DFT results

1. pristine rhodium (111) substrate, surface Rh atom (bonded to 9 Rh, and to O of the adsorbate; 0.1 Å above the adsorbate-free surface's top heavy atom; one of 6 alike) beside the adsorbed product of the step O2 → O* + O* (O2 dissociates at its O-O bond), 1.01 nm⁻² coverage: PBEsol ΔSCF on r²SCAN+rVV10 geometries (remark: the product may have lower forms) core-level Rh 3d5/2 binding energy (from the Fermi level, calibrated to one measured line) 307.13 eV, core-level Rh 3d5/2 binding-energy shift (relative to the substrate's own line) -0.09 eV